formula	case	functional	remark	result
clean hexagonal La2O3(0001)	F atom (bonded to 3 La of the surface; F-surface La 2.38 to 2.65 Å) of reacted hexafluorobutadiene (split into 3 × F (on La) and C4F3 (on La and O)), areal coverage of 0.83 per square nanometer	HSE06 ΔSCF on r2SCAN+rVV10 geometries	not checked against measurements; other products may be lower; a little less sure, as it converged slowly	ΔE_B(F 1s) relative to gas-phase C4F6, F bonded to C at 1.31 Å -5.97 eV
clean, distorted cubic TaN(100) surface	F atom (in CF2; bonded to C; one of 2 alike) of reacted CF3 (split into CF2 (on Ta) and F (on Ta)), areal coverage of 0.65 per square nanometer	PBEsol ΔSCF on r2SCAN+rVV10 geometries	not checked against measurements; the thin slab distorts; the surface is metastable, as it has a lower form; the slab is probably too thin, so it may be 0.4 eV off; other products may be lower	F 1s binding energy shift relative to F bonded to H in gas-phase HF (work function of the adsorbate-free surface added) -5.40 eV
bare Al(111) surface	F atom (in F4Mo; bonded to Mo) of reacted MoF6 (split into F4Mo (on Al) and 2 × F (on Al)), areal coverage of 0.91 per square nanometer	RPBE ΔSCF on r2SCAN+rVV10 geometries	not checked against measurements; other products may be lower	F 1s binding energy shift relative to F bonded to Mo in gas-phase MoF6 (work function of the adsorbate-free surface added) -5.18 eV
monoclinic HfO2 (-111) surface after fluorination (18.3 × 10¹⁴ F atoms/cm²)	F atom (bonded to Mo, and to Hf of the surface) of intact adsorbed MoF6, areal coverage of 0.76 per square nanometer	PBEsol ΔSCF on r2SCAN+rVV10 geometries	not checked against measurements; the surface is metastable, as it has a lower form; a bond of the surface opens	F 1s core-electron binding energy shift (ΔCEBE) relative to F bound to Mo in an isolated MoF6 molecule -0.07 eV